When the point defect Pd_Zn⁰ in rhombohedral Sc4Ir2PdZn (R-3m) (32-atom cell) is calculated with r²SCAN, the electronic density of states near the Fermi level (within about 0.4 eV) is 0.492 states/eV per atom.
When a neutral Hf vacancy in HfZr3N (Pm-3m) (40-atom cell) is calculated with HSEsol, the electronic density of states near the Fermi level (within about 0.4 eV) is 0.645 states/eV per atom.
We ran BEEF-vdW on hexagonal Zr2V3Ru (P6_3/mmc) and found that its electronic density of states near the Fermi level (within about 0.4 eV) is 1.072 states/eV per atom.
We ran PBEsol+DMFT on the tetragonal Ba2NbO4 (001) surface (I4/mmm) (6.6 Å film) and found that its maximum long-time d-shell magnetic moment in the paramagnetic phase is 0.266 μB, its max. d-shell μ_inst is 1.443 μB and its quasiparticle mass enhancement is 1.196.
We ran r²SCAN on the hexagonal HfTiPd4Al2 (11-20) surface (P-6m2) (8.4 Å film) and found that its surface energy γ is 1.9 J/m².
We ran HSE on cubic LaCe3Pt16In4 (P-43m) and found that its calculated band gap is 0.0 eV.
We ran r2SCAN+SOC on tetragonal Ti9NbZn2 (P4/mmm) and found that its electronic density of states near the Fermi level (within about 0.4 eV) is 1.228 states/eV per atom.
We ran r²SCAN on Cr4AgZnTe2Se6 (R3m) and found that its V/N is 23 Å³ per atom.
We ran GGA-PBEsol on the point defect H_i⁰ in monoclinic La2PtSi2 (C2/m) (30-atom cell) (remark: doubtful: the average over energy may be far from the value at the Fermi level itself, and can even change the other way) and found that its electronic density of states near the Fermi level (within about 0.4 eV) is 0.597 states/eV per atom.
When the monoclinic RbAuSeS2 (100) surface (C2/c) (12.1 Å film) is calculated with revTPSS (remark: doubtful: the cells may differ in a second way, such as a distortion that only some of them made, so their differences needn't come from the stated change), the electron affinity (EA) is 3.1 eV.
When monoclinic ScPd6Ga2 (C2/m) is calculated with r²SCAN, the V/N is 15 Å³ per atom.
We ran HSE on the (010) surface of KTlCdSnTe4 (I222) (8.4 Å film) and found that its electron affinity (EA) is 3.8 eV.
When the point defect Vac_Bi⁰ in rhombohedral Mg2GaBiO6 (R3) (40-atom cell) is calculated with GGA-PBEsol, the total magnetization of the cell is 5.001 μB and the maximum spin magnetic moment on a single atom is 0.560 μB.
We ran TM on a two-dimensional (2D) nanosheet of orthorhombic BiSbTe3 (Pmn2_1) (1 layer) and found that its electron affinity (EA) is 4.1 eV.
When the point defect Ti_i⁰ in hexagonal TiVInC (P6_3mc) (32-atom cell) is calculated with LDA, the electronic density of states near the Fermi level (within about 0.4 eV) is 0.588 states/eV per atom.
When Pt3AuZn4 (P4/mmm) is calculated with SevenNet-l3i5 (machine-learned potential), the G_H is 28.54 GPa, the E_VRH is 80.87 GPa, the C11 is 216.1 GPa, the C12 is 137.8 GPa, the C13 is 141.3 GPa and the C33 is 187.2 GPa.